crystal, case, functional, remark, result
amorphous 5:1:6 indium-gallium-zinc oxide, "O atom (bonded to 1 In and 3 Zn at 1.87 to 2.27 Å), pristine, quenched model 5", r2SCAN, such values missed their lab check; a learned potential made the glass, quadrupole coupling C_Q of ¹⁷O 2.54 MHz; field-gradient asymmetry η 0.18
amorphous Ga-Zn mixed oxide with a molar Ga-to-Zn ratio of 1:5, "O atom (bonded to 4 Zn; 2.80 Å from the defect) at an O vacancy (charge +2; the missing O was bonded to 1 Ga and 2 Zn; nearest metals Zn at 1.8 Å, Zn at 1.8 Å, Ga at 2.9 Å, Zn at 3.1 Å and Zn at 3.5 Å)", HSE06 on r2SCAN geometries, such values missed their lab check; a learned potential made the glass, quadrupole coupling C_Q of ¹⁷O -2.55 MHz
amorphous 2:3:1 indium-gallium-zinc oxide, "O atom (bonded to 1 In and 3 Ga; 3.08 Å from the defect) at interstitial H (charge +1; as a hydroxyl; nearest metals Zn at 2.5 Å, In at 2.7 Å, Zn at 2.7 Å, In at 2.8 Å and Ga at 3.1 Å)", r2SCAN, such values missed their lab check; a learned potential made the glass; includes a lasting rearrangement of the glass, quadrupole coupling C_Q of ¹⁷O -1.68 MHz; field-gradient asymmetry η 0.70
amorphous 4:1:1 indium-gallium-zinc oxide, "O atom (bonded to 5 In at 2.19 to 2.46 Å), pristine, quenched model 6", HSE06 on r2SCAN geometries, such values missed their lab check; a learned potential made the glass, quadrupole coupling C_Q of ¹⁷O 1.31 MHz
amorphous In-Ga mixed oxide with a molar In-to-Ga ratio of 1:5, "O atom (bonded to 3 Ga at 1.95 to 2.00 Å), pristine, quenched model 4", r2SCAN, such values missed their lab check; a learned potential made the glass, quadrupole coupling C_Q of ¹⁷O 3.96 MHz; field-gradient asymmetry η 0.43
amorphous 1:4:1 indium-gallium-zinc oxide, "O atom (bonded to 2 In, 1 Ga and 1 Zn; 3.88 Å from the defect) at interstitial H (charge -1; as a hydroxyl; nearest metals Ga at 2.4 Å, Zn at 2.5 Å, Ga at 2.8 Å, In at 2.8 Å and Zn at 3.0 Å)", HSE06 on r2SCAN geometries, "such values missed their lab check; a learned potential made the glass; metals trap two of the electrons, and in HSE06 such forms are almost never as stable as charge +1", quadrupole coupling C_Q of ¹⁷O -2.00 MHz
amorphous In-Ga mixed oxide with a molar In-to-Ga ratio of 1:2, "O atom (bonded to 2 In and 1 Ga at 1.85 to 2.21 Å), pristine, quenched model 6", r2SCAN, "such values missed their lab check; a learned potential made the glass; the sign means little, as η is near 1", quadrupole coupling C_Q of ¹⁷O 5.66 MHz; field-gradient asymmetry η 0.93
amorphous 2:1:3 indium-gallium-zinc oxide, "O atom (bonded to 4 Zn at 1.92 to 2.05 Å), pristine, quenched model 6", r2SCAN, such values missed their lab check; a learned potential made the glass, quadrupole coupling C_Q of ¹⁷O 2.56 MHz; field-gradient asymmetry η 0.79
amorphous In-Ga oxide (In:Ga = 1:1), "O atom (bonded to 1 In and 2 Ga; 2.83 Å from the defect) at an O vacancy (charge +2; the missing O was bonded to 1 In and 2 Ga; nearest metals In at 2.4 Å, Ga at 2.9 Å, In at 3.3 Å, Ga at 3.4 Å and Ga at 3.5 Å)", r2SCAN, such values missed their lab check; a learned potential made the glass; includes a lasting rearrangement of the glass, quadrupole coupling C_Q of ¹⁷O 6.25 MHz; field-gradient asymmetry η 0.32
am-InGaZnO4, "O atom (bonded to 1 In and 2 Zn; to 1 In and 3 Zn without the defect; 2.93 Å from the defect) at an O vacancy with one H 2.2 Å away (charge -1; as H on metal; the missing O was bonded to 1 Ga and 2 Zn; the metals nearest to the vacant site are Zn at 1.6 Å, Ga at 1.7 Å, Zn at 1.7 Å, Zn at 2.7 Å and Zn at 3.3 Å)", r2SCAN, "such values missed their lab check; a learned potential made the glass; it may ionize in a larger cell; metals trap two of the electrons, and in HSE06 such forms are almost never as stable as charge +1", quadrupole coupling C_Q of ¹⁷O 5.30 MHz; field-gradient asymmetry η 0.64
amorphous 1:1:2 indium-gallium-zinc oxide, "O atom (bonded to 1 In and 2 Zn; 3.46 Å from the defect) at an O vacancy holding two H (charge +2; as one H on metal and a hydroxyl; the missing O was bonded to 1 In, 1 Ga and 2 Zn; nearest metals Zn at 2.0 Å, Zn at 2.0 Å, In at 2.2 Å, Ga at 2.4 Å and Zn at 3.4 Å)", r2SCAN, such values missed their lab check; a learned potential made the glass, quadrupole coupling C_Q of ¹⁷O 4.89 MHz; field-gradient asymmetry η 0.39
amorphous 3:1:1 indium-gallium-zinc oxide, "O atom (bonded to 3 In and 1 Zn; to 3 In without the defect; 3.33 Å from the defect) at an O vacancy (charge 0; the missing O was bonded to 3 In and 1 Zn; nearest metals In at 1.8 Å, In at 2.1 Å, Zn at 2.4 Å, In at 2.4 Å and Ga at 2.9 Å)", LAK on r2SCAN geometries, such values missed their lab check; a learned potential made the glass, quadrupole coupling C_Q of ¹⁷O 2.51 MHz
amorphous In-Ga-Zn oxide (In:Ga:Zn = 1:2:1), "O atom (neighbours Ga at 1.83 Å (which has 4 O), Ga at 1.85 Å (5 O), Zn at 1.97 Å (4 O), Ga at 2.31 Å (4 O); 3.03 Å from the defect) at an O vacancy (charge 0; the missing O was bonded to 1 In and 2 Ga; nearest metals Ga at 1.5 Å, Ga at 1.6 Å, In at 2.3 Å, Zn at 2.9 Å and Zn at 2.9 Å)", r2SCAN, such values missed their lab check; a learned potential made the glass, quadrupole coupling C_Q of ¹⁷O -2.75 MHz; field-gradient asymmetry η 0.37
amorphous 1:3:6 indium-gallium-zinc oxide, "O atom (bonded to 2 In and 2 Zn; 3.77 Å from the defect) at an O vacancy with one H 4.0 Å away (charge -1; as H on metal; the missing O was bonded to 2 Ga and 2 Zn; the metals nearest to the vacant site are Ga at 1.3 Å, Zn at 1.8 Å, Zn at 2.0 Å, Zn at 3.1 Å and Ga at 3.6 Å)", LAK on r2SCAN geometries, "such values missed their lab check; a learned potential made the glass; metals trap two of the electrons, and in HSE06 such forms are almost never as stable as charge +1; includes a lasting rearrangement of the glass", quadrupole coupling C_Q of ¹⁷O 2.97 MHz
amorphous In-Ga-Zn oxide (In:Ga:Zn = 3:2:1), "O atom (bonded to 1 In, 2 Ga and 1 Zn; 3.13 Å from the defect) at an O vacancy (charge 0; the missing O was bonded to 3 In and 1 Zn; nearest metals In at 1.9 Å, Zn at 1.9 Å, In at 2.1 Å, In at 3.2 Å and Zn at 3.5 Å)", HSE06 on r2SCAN geometries, such values missed their lab check; a learned potential made the glass; it may ionize in a larger cell, quadrupole coupling C_Q of ¹⁷O 0.96 MHz
amorphous Ga-Zn mixed oxide with a molar Ga-to-Zn ratio of 1:1, "O atom (bonded to 1 Ga and 2 Zn; 3.45 Å from the defect) at an O vacancy (charge 0; the missing O was bonded to 2 Ga and 1 Zn; nearest metals Ga at 1.7 Å, Zn at 1.9 Å, Ga at 2.9 Å, Ga at 3.0 Å and Ga at 3.6 Å)", LAK on r2SCAN geometries, such values missed their lab check; a learned potential made the glass; includes a lasting rearrangement of the glass, quadrupole coupling C_Q of ¹⁷O 4.54 MHz
amorphous Ga-Zn mixed oxide with a molar Ga-to-Zn ratio of 5:1, "O atom (bonded to 1 Ga and 2 Zn; 2.72 Å from the defect) at an O vacancy with one H 2.9 Å away (charge -1; as H on metal; the missing O was bonded to 3 Ga; the metals nearest to the vacant site are Ga at 1.5 Å, Ga at 1.6 Å, Ga at 2.1 Å, Ga at 3.1 Å and Ga at 3.5 Å)", r2SCAN, such values missed their lab check; a learned potential made the glass; metals trap two of the electrons, quadrupole coupling C_Q of ¹⁷O 5.45 MHz; field-gradient asymmetry η 0.35
amorphous In-Ga-Zn oxide (In:Ga:Zn = 2:1:1), "O atom (bonded to 3 In and 1 Ga; 3.45 Å from the defect) at an O vacancy with one H 2.6 Å away (charge -1; as H on metal; the missing O was bonded to 2 In and 2 Zn; the metals nearest to the vacant site are Zn at 1.6 Å, In at 1.9 Å, In at 2.1 Å, Zn at 2.5 Å and Zn at 3.5 Å)", LAK on r2SCAN geometries, "such values missed their lab check; a learned potential made the glass; metals trap two of the electrons, and in HSE06 such forms are almost never as stable as charge +1", quadrupole coupling C_Q of ¹⁷O -3.62 MHz
am-In2O3, "O atom (bonded to 4 In at 2.14 to 2.29 Å), pristine, quenched model 7", HSE06 on r2SCAN geometries, such values missed their lab check; a learned potential made the glass, quadrupole coupling C_Q of ¹⁷O 3.01 MHz
amorphous In-Zn mixed oxide with a molar In-to-Zn ratio of 1:2, "O atom (bonded to 2 In and 1 Zn at 1.87 to 2.19 Å), pristine, quenched model 7", r2SCAN, such values missed their lab check; a learned potential made the glass, quadrupole coupling C_Q of ¹⁷O -3.22 MHz; field-gradient asymmetry η 0.35
amorphous In-Zn oxide (In:Zn = 2:1), "O atom (bonded to 2 In and 2 Zn; to 3 In and 2 Zn without the defect; 3.00 Å from the defect) at an O vacancy holding one H (charge -1; as H on metal; the missing O was bonded to 3 In; nearest metals In at 1.7 Å, In at 2.3 Å, In at 2.5 Å, In at 3.0 Å and In at 3.0 Å)", LAK on r2SCAN geometries, "such values missed their lab check; a learned potential made the glass; the structure isn't a minimum in HSE06; it may ionize in a larger cell; metals trap two of the electrons, and in HSE06 such forms are almost never as stable as charge +1", quadrupole coupling C_Q of ¹⁷O 4.05 MHz
amorphous Ga-Zn mixed oxide with a molar Ga-to-Zn ratio of 1:2, "O atom (bonded to 4 Zn; 3.88 Å from the defect) at interstitial H (charge +1; as a hydroxyl; nearest metals Zn at 2.3 Å, Zn at 2.4 Å, Ga at 2.6 Å, Zn at 2.7 Å and Zn at 3.1 Å)", r2SCAN, such values missed their lab check; a learned potential made the glass; includes a lasting rearrangement of the glass, quadrupole coupling C_Q of ¹⁷O -2.67 MHz; field-gradient asymmetry η 0.39
amorphous Ga-Zn mixed oxide with a molar Ga-to-Zn ratio of 2:1, "O atom (bonded to 1 Ga and 2 Zn at 1.86 to 1.93 Å), pristine, quenched model 3", r2SCAN, such values missed their lab check; a learned potential made the glass, quadrupole coupling C_Q of ¹⁷O 4.13 MHz; field-gradient asymmetry η 0.84
amorphous In-Zn mixed oxide with a molar In-to-Zn ratio of 1:1, "O atom (of a hydroxyl; neighbours Zn at 2.03 Å (which has 5 O), In at 2.27 Å (6 O), In at 2.36 Å (5 O); H at 0.984 Å; 0.98 Å from the defect) at interstitial H (charge +1; as a hydroxyl; nearest metals Zn at 2.5 Å, Zn at 2.6 Å, Zn at 2.6 Å, In at 2.6 Å and In at 2.8 Å)", HSE06 on r2SCAN geometries, such values missed their lab check; a learned potential made the glass, quadrupole coupling C_Q of ¹⁷O -5.05 MHz; field-gradient asymmetry η 0.38
amorphous In-Ga mixed oxide with a molar In-to-Ga ratio of 3:1, "O atom (bonded to 2 In and 2 Ga at 1.84 to 2.36 Å), pristine, quenched model 6", r2SCAN, such values missed their lab check; a learned potential made the glass, quadrupole coupling C_Q of ¹⁷O -2.61 MHz; field-gradient asymmetry η 0.65
amorphous 1:3:2 indium-gallium-zinc oxide, "O atom (bonded to 1 In, 1 Ga and 1 Zn; 3.22 Å from the defect) at interstitial H (charge -1; as H on metal; nearest metals Zn at 1.8 Å, In at 2.0 Å, Zn at 2.0 Å, Ga at 3.1 Å and Zn at 3.6 Å)", HSE06 on r2SCAN geometries, such values missed their lab check; a learned potential made the glass; usually not the lowest form at this charge; includes a lasting rearrangement of the glass, quadrupole coupling C_Q of ¹⁷O 5.31 MHz
am-Ga2O3, "O atom (bonded to 3 Ga at 1.85 to 1.95 Å) (the 3rd highest in coupling of 4 such), pristine, quenched model 7", r2SCAN, such values missed their lab check; a learned potential made the glass, quadrupole coupling C_Q of ¹⁷O 5.45 MHz; field-gradient asymmetry η 0.41